DFT results

* gaseous NbCl4(OtBu)⁺, doublet, cation of: (tert-butoxo)tetrachloroniobium: ωB97X-D3(BJ) (remark: the ion is at best metastable) minimum Nb–Cl distance between central atom and ligand 2.232 Å, max. central atom-ligand distance d(Nb-Cl) 2.425 Å, distance between Nb and O 1.741 Å, smallest Cl–Nb–Cl valence angle 63 deg, θ_max(Cl–Nb–Cl) 143 deg, min ∠Cl-Nb-O 105 deg